Simulation summary

1. Pb3Cd3STe5 (space group Pmmm): r2SCAN meta-GGA V/N 30 Å3/atom